Computed values

MgTiF$_6$ (R$\bar{3}$, No. 148)
functional: r2SCAN+U+rVV10, without spin-orbit coupling, at 300 K
density-of-states mass of the holes: 25.51 mₑ

ZnSiBi$_2$ (I$\bar{4}$2d, No. 122), (102) facet
functional: r2SCAN+rVV10
surface energy: 0.6 J/m²

double perovskite Ba$_2$NiMoO$_6$
functional: HSE06, on the structure from r2SCAN+U, of the electrons alone, at long wavelengths
birefringence: 0.000
refractive index: 2.207

(NO$_2$)TaF$_6$ (Cmmm, No. 65)
functional: the Bethe-Salpeter equation for an X-ray absorption spectrum (on r2SCAN's bands)
remark: at one of F's 2 sites
cross-section at the first peak of the F K edge by the Bethe-Salpeter equation: 1.58 Mb

Nd$_4$SbTe$_3$ (I4/mmm, No. 139)
functional: phonons alone in r2SCAN, at 300 K
mean free path of electrons at 300 K in r2SCAN: 5.9 nm

chalcopyrite AgGaTe$_2$, temperature: 300, bands: hse06, carriers: electrons, doping: 19
functional: AMSET without the carriers' screening of phonons (r2SCAN's bands fitted to HSE06's, with spin-orbit coupling)
mobility of electrons at 300 K by AMSET: 1390 cm²/(V s)
mobility of electrons at 300 K by AMSET along the second-best axis: 1313 cm²/(V s)
share of polar phonons in the pure crystal's scattering of electrons at 300 K: 94 %
rate at which polar phonons scatter electrons in the pure crystal at 300 K: 11.2 per ps
mobility with 10¹⁹ electrons per cm³ at 300 K by AMSET: 488 cm²/(V s)
conductivity with 10¹⁹ electrons per cm³ at 300 K by AMSET: 782 S/cm

Cu$_2$CdSiTe$_2$S$_2$ (Fmm2, No. 42)
functional: r2SCAN+rVV10
lattice thermal conductivity along a at 300 K by the Boltzmann equation in r2SCAN: 2.61 W/(m K)
lattice thermal conductivity along b at 300 K by the Boltzmann equation in r2SCAN: 2.59 W/(m K)
lattice thermal conductivity along c at 300 K by the Boltzmann equation in r2SCAN: 1.95 W/(m K)
free path beyond which half of the heat is carried at 300 K by the Boltzmann equation in r2SCAN: 58.0 nm
mean lattice thermal conductivity with one isotope of each element at 300 K by the Boltzmann equation in r2SCAN: 2.41 W/(m K)
share of the heat-carrying phonons' scattering that is by four-phonon collisions at 300 K by the Boltzmann equation in r2SCAN: 16.6 %

Er3CuAl3Ge2 (P-62m)
functional: r²SCAN
volume: 19 Å³ per atom